Calculated properties

Formula	Symmetry	Functional	Result	experimental value
Pt₂SiGe₃	Pn-3m	r²SCAN	crystal density 9.977 g/cm³; ⟨d_NN⟩ 2.581 Å; lattice parameter a 5.960 Å; average distance from Si to its 4 nearest neighbors 2.581 Å; average distance from Ge to its 4 nearest neighbors 2.581 Å	-
LaCuAs	P-6m2	GGA-PBEsol	crystal density 7.372 g/cm³; ⟨d_NN⟩ 2.654 Å; lattice parameter a 4.136 Å; lattice constant c 4.217 Å; ⟨d⟩ from the Cu site to its 3 NNs 2.388 Å	-
Na2Te	P4/nmm	HSE	crystal density 3.211 g/cm³; ⟨d_NN⟩ 3.097 Å; lattice parameter a 4.733 Å; lattice constant c 8.017 Å; first-shell ⟨d⟩ at the Na site 3.468 Å	Na2Te (Fm-3m): density 2.9 g/cm³
CSi₇	Pmm2	r²SCAN	crystal density 2.507 g/cm³; ⟨d_NN⟩ 2.137 Å; lattice parameter a 3.635 Å; cell length b 7.352 Å; lattice constant c 5.170 Å; ⟨d⟩ from the C site to its 4 NNs 2.009 Å	-
YLiO2	R-3m	HSE	crystal density 3.558 g/cm³; ⟨d_NN⟩ 1.898 Å; lattice parameter a 3.464 Å; lattice constant c 17.22 Å; ⟨d⟩ from the Li site to its 2 NNs 1.770 Å	YLiO2 (phase not stated): density 4.12 g/cm³
Ga2PSb	Cm	r²SCAN	crystal density 5.012 g/cm³; ⟨d_NN⟩ 2.436 Å; lattice parameter a 13.53 Å; cell length b 4.091 Å; lattice constant c 7.104 Å; β angle of the conventional unit cell 100.0 degrees	-
Hf₄Pd	I4/mmm	r²SCAN	crystal density 13.19 g/cm³; ⟨d_NN⟩ 2.959 Å; lattice parameter a 3.214 Å; lattice constant c 19.99 Å; ⟨d⟩ from the Hf site to its 14 NNs 3.249 Å	-
Sr2ZrTiO6	Pm	r²SCAN	crystal density 3.893 g/cm³; ⟨d_NN⟩ 2.006 Å; lattice parameter a 5.905 Å; cell length b 3.880 Å; lattice constant c 8.188 Å; β angle of the conventional unit cell 111.1 degrees	-